[DFT (r2SCAN)] Ta3Zn2O8 [C2/m]: heat of formation = -2.36 eV per atom
[DFT (PBEsol)] V2Si [I4/mcm]: heat of formation = -0.48 eV per atom
[mBEEF] Cu2SnP2 [I-42d]: calculated band gap = 0.00 eV
[DFT (r2SCAN)] Al3Ga4P3Sb4 [R3m], ε_biax = -0.8% in the (0001) plane: cell volume per atom = 24.9 Å3/atom